formula	space group	system	method	longest center-to-vertex distance in the B coordination polyhedron [Å]	relative change in volume ΔV/V0 [%]
BN	Fmm2	at 1 GPa	rev-vdW-DF2	1.449	-2.680